| formula | symmetry | system | theory | remark | result |
|---|---|---|---|---|---|
| Y3Cu2(110) | Cmmm, #65 | 4.2 Å film | DFT-r2SCAN | - | mean distance to the nearest neighbour 2.660 Å; distance between the film's outermost nuclei 2.857 Å; shortest distance between two atoms 2.462 Å |
| V3NiO8 | C2, #5 | neutral interstitial H (H_{i}), 24-atom cell, from the pure elements | DFT-PBEsol | - | defect formation energy -0.08 eV |
| CuInHfSe4 | Imma, #74 | Cd at the Cu position (Cd_{Cu}), 1 in 4 | WC | doubtful: it includes the strain energy of another functional's geometry | substitution energy -0.48 eV |
| ScPdIn2 | Cmcm | - | DFT-PBEsol | - | lowest optical phonon at the zone centre (negative if imaginary) 69.36 cm⁻¹ |